[rev-vdW-DF2] SiMe3(OH) adsorbed on bare Co(0001), coverage 1.19 per nm², intact: shortest bond from adsorbate O to surface Co = 2.13 Å